Task: estimate the transition-state theory on PBEsol with r2SCAN+rVV10's prefactor result for a lone Ru adatom at a square-microfaceted A step on Ir(111) (remark: the same calculation in r2SCAN+rVV10 missed its lab check on barriers; functionals disagree on its spin).
Answer: Γ_hop per path on the terrace at 25 °C 560000 s⁻¹, Γ_hop per path on the terrace at 100 °C 1.2e+07 s⁻¹, Γ_hop per path on the terrace at 250 °C 4e+08 s⁻¹ and Γ_hop per path on the terrace at 400 °C 2.8e+09 s⁻¹

Task: estimate the r2SCAN on r2SCAN+rVV10 geometries result for an F atom (in C4F6, which has no bond to the surface; bonded to C; F-C 1.30 Å; one of 2 alike) of reacted octafluorocyclobutane (split into C4F6 (with no bond to the surface) and 2 × F (on Si)) on bare Si(100) in the p(2×2) buckled-dimer reconstruction (surface coverage 0.85 nm⁻²) (remark: other products may be lower).
Answer: atoms-in-molecules (AIM) charge on F in the ground state -0.65 e and full span of initial-state F 1s XPS shifts within the set of like atoms (highest − lowest) 0.10 eV

Task: estimate the harmonic transition-state theory on optB88-vdW//rev-vdW-DF2 result for the reaction Ta((CH3)3CN)(N(CH3)2)3(NH2)* → Ta((CH3)3CN)(N(CH3)2)3(NH)* + H* on N-terminated ε-TaN(10-11) (remark: the same calculation in rev-vdW-DF2 missed its lab check on barriers).
Answer: log10 of the forward rate constant in s⁻¹ at 200 °C 6.5, log10 of the forward rate constant in s⁻¹ at 300 °C 7.7, log10 of the forward rate constant in s⁻¹ at 400 °C 8.5 and base-10 logarithm of the per-site reverse rate constant in s⁻¹ at 300 °C and unit coverages -4.0

Q: What does PBEsol ΔSCF on r2SCAN+rVV10 geometries give for a Si atom (in CH3Cl2Si; bonded to C and 2 Cl, and to Rh of the surface) of reacted SiMeCl3 (split into CH3Cl2Si (on Rh) and Cl (on Rh)) on bare Rh(111) (coverage 1.01 per nm²) (remark: its lab check passed, but had no case like this; other products may be lower)?
A: The Fermi-referenced Si 2p3/2 XPS binding energy calibrated to a single measured peak is 100.87 eV.

Q: What does r2SCAN-D4//ωB97X-D3(BJ) give for the gas-phase dissociative electron attachment e⁻ + SnMeF3 → SnMeF2⁻ + F (remark: not checked against measurements)?
A: The thermochemical reaction threshold ΔE(0 K) is 2.07 eV.

Q: What does r2SCAN+rVV10 give for the TiN(100)-supported Ni_5 cluster (bare support) (non-reacted adsorption configuration) (remark: this method missed its lab check)?
A: The energy of the heaped or upright form less the flat-lying form is -0.58 eV.

Task: estimate the r2SCAN with half a core hole result for an O atom (neighbours Zn at 1.89 Å (which has 4 O), In at 2.04 Å (5 O), In at 2.05 Å (5 O)) in amorphous In-Ga-Zn oxide (In:Ga:Zn = 4:2:3) (defect-free, quenched sample 3, 1 eV broadening, energy scale calibrated to ZnO's measured peak) (remark: such values missed their lab check; a learned potential made the glass).
Answer: rising-edge energy at 0.25 Mb in the O K-edge absorption spectrum 531.38 eV, O K-edge XAS centroid (528–548 eV) 538.60 eV, O K-edge XANES peak energy (peak 1 of 6) 533.2 eV, E_peak (O K-edge XAS, 2nd of 6 peaks) 535.4 eV, O K-edge photoabsorption peak location (no. 3 of 6) 538.3 eV and position of the 4th of 6 absorption peaks at the O K edge 539.9 eV

Task: estimate the r2SCAN+rVV10 result for a loss peak (mostly the symmetric C-H stretch of CH3 bonded to C) in the infrared difference spectrum (after less before, reacting groups only, field normal to the surface, 20 cm-1 line width) of the step O-H* + O-Hf(NEtMe)3* → (O)2Hf(NEtMe)2* + HNEtMe (earlier: Hf(NEtMe)4 binds at O-H and loses NEtMe as HNEtMe) on OH-terminated amorphous SiO₂ (4.1 OH nm⁻²) (cell area 1.5 nm²) (remark: not checked against measurements; one small patch, and a learned potential made the glass; the product may have lower forms).
Answer: infrared (IR) absorption intensity lost per simulation cell, as for one line of the same height 8.8 km/mol

Q: What does r2SCAN with semicore states give for an O atom (bonded to 1 In and 2 Ga at 1.86 to 2.09 Å) in amorphous In-Ga-O with In:Ga = 1:2 (melt-quench model no. 2, without defects) (remark: such values missed their lab check; a learned potential made the glass)?
A: The oxygen-17 quadrupolar coupling C_Q is 5.88 MHz.

Task: estimate the r²SCAN result for polar orthorhombic (Pca21) ZrO2 ((001) film at -1% biaxial strain, single domain, axis 1 the long one and 3 along the polarization as counted from fluorite) (remark: not checked against measurements).
Answer: elastic tensor component C11 402 GPa, elastic tensor component C22 395 GPa, elastic tensor component C33 396 GPa, elastic tensor component C23 137 GPa, elastic tensor component C13 120 GPa and elastic tensor component C12 166 GPa

Task: estimate the transition-state theory on ωB97M-V//PBE0-D3(BJ) result for the gas-phase reaction Ti(NHMe)(OMe)3 → TiH(OMe)3 + HN=CH2 (remark: not checked against measurements; the saddle lies below the separated products).
Answer: base-10 logarithm of the high-pressure limiting rate constant (in s⁻¹) at 200 °C -8.8, base-10 logarithm of the high-pressure limiting rate constant (in s⁻¹) at 300 °C -5.1 and base-10 logarithm of the high-pressure limiting rate constant (in s⁻¹) at 400 °C -2.4

Q: What does ωB97M-V without VV10//ωB97X-D3(BJ) give for gaseous Ti(SH)4 (name: tetrakis(sulfanyl)titanium) (remark: not checked against measurements)?
A: The orientationally averaged static electronic polarizability is 19.2 Å^3.

Task: estimate the r2SCAN+rVV10//rev-vdW-DF2 result for HCl adsorbed on the Mo (321) facet (remark: the same calculation in rev-vdW-DF2 missed its lab check; some starts fell apart, so it may be short-lived).
Answer: adsorption energy ΔE_ads (exothermic negative) -0.52 eV

Q: What does r2SCAN+rVV10 give for H₂S adsorbate on a bare germanium (100) substrate, p(2×2) buckled-dimer surface (molecularly adsorbed at 0.78 per nm²)?
A: The shortest S_ads–Ge_surf bond distance is 2.54 Å and the largest Δd(S-H) on adsorption is 0.017 Å.

Task: estimate the B2GP-PLYP-D3(BJ)//ωB97X-D3(BJ) result for the fragmentation of an isolated SnH₃(OH) molecule into SnH₃⁻ and OH upon electron attachment (remark: not checked against measurements).
Answer: thermochemical reaction threshold ΔE(0 K) 2.02 eV

Task: estimate the r2SCAN-D4//ωB97X-D3(BJ) result for the gas-phase dissociation GaH(OMe) → GaH + OCH3 (remark: not checked against measurements).
Answer: BDE at 0 K 2.40 eV

Task: estimate the r²SCAN result for interstitial F next to interstitial O in zinc-blende SiGe (F-43m) (an ordered alloy, charge -1, Cs symmetry, local vibrational mode: the 7th highest of 7 found about its light atoms, in a phonon gap) (remark: the defect has a further local mode, which wasn't calculated).
Answer: fractional contribution of the defect's fluorine atom to the kinetic energy of the mode 0.39, modal KE fraction (nearby Ge, higher value of 2) 0.15, mode kinetic energy fraction on the smaller contributor of 2 nearby Ge atoms 0.05, fractional contribution of the defect's oxygen atom to the kinetic energy of the mode 0.03 and tilt of the defect F atom's oscillation direction away from ⟨110⟩ 11 °

Q: What does GGA-PBEsol give for bromine in an interstitial position in GaInO₄Zn (P2/m) (no cation disorder, lowest-energy geometry found on the diffusion pathway) (remark: a rival form or path lies close; not checked against measurements)?
A: The lowest principal value of the defect elastic dipole, q = +1, Fermi energy at the valence-band maximum (expansion positive) is 19.4 eV, the intermediate principal double-force moment of the defect (elastic dipole, positive = expansive), charge +1, Fermi level at the top of the valence band is 26.5 eV and the elastic dipole tensor, max. principal value (q = +1, EF at VBM, > 0 for expansion) is 35.5 eV.

Task: estimate the r2SCAN+rVV10//rev-vdW-DF2 result for the reaction cyclo[C(CC)CCHCHCH]* → CCHCHCHCCC* on Al/Co-terminated CoAl(110) (remark: the same calculation in rev-vdW-DF2 missed its lab check; the slab's lower magnetic state isn't used).
Answer: forward activation barrier from the adsorbed reactant 0.93 eV

Q: What does PBEsol + Boltzmann transport with a constant mean free path give for half-Heusler CuMgSn (r2SCAN-optimized geometry) (remark: the same calculation in r2SCAN missed its lab check)?
A: The weak-field ordinary Hall coefficient at 295 K is 1.88 ×10⁻¹⁰ m³/C.

Task: estimate the HSE result for the oxygen–aluminum complex (Oᵢ–Al(Si)) in β-N₄Si₃ (charge +1, spin 1, about C1 symmetry, nucleus: Si with 4 N at 1.71 to 1.78 Å, 1.78 Å from the atom with the most spin) (remark: the isotropic part lacks core polarization).
Answer: isotropic HFCC of ²⁹Si 11.8 MHz and axial component b of the ²⁹Si hyperfine tensor (A∥ = a + 2b) -0.19 MHz

Task: estimate the transition-state theory on r2SCAN+rVV10 result for one H2O molecule in amorphous HfSiO₄ network (one amorphous cell, at its Si7O7 ring bottleneck, nearest atom 2.25 Å from the center in the gas-free matrix, minimum penetrant–matrix distance H–O 2.01 Å) (remark: not checked against measurements; a learned potential made the glass; may hold only below about 10^-9 Pa; for the intact gas, which may also react with the glass; one of the path's saddles is unconfirmed, so the barrier may be too low; a lower path may be missing; uncertain by an order of magnitude or more; a real film may be far more permeable).
Answer: log10 of that cell's dilute-gas permeability in mol/(m s Pa) at 25 °C -16.5

Q: What does ωB97M-V/C-PCM//B3LYP-D4 give for the hydrolytic cleavage of the Si-Si bond of SiH₂(OH)-Si(OH)₃ in liquid water (cluster model for Si) (alternative associative route rather than the lowest found, in neat water with 3 additional explicit waters) (remark: this method missed its lab check)?
A: The maximum Gibbs energy rise from the reactants or any minimum to a later transition state at 25 °C is 125.5 kJ mol⁻¹.

Q: What does ωB97X-D3(BJ) give for the reactant complex of the gas-phase ligand exchange Si(CH3)3(N(CH3)2) + Zn(C2H5)2 → Si(CH2CH3)(CH3)3 + Zn(N(CH3)2)(C2H5) (S = 0)?
A: The molar entropy at 298 K and 1 bar referenced to the isolated reactants is -197.7 J/(mol K) and the sum of Hirshfeld charges on the atoms of the first reactant is 0.17 e.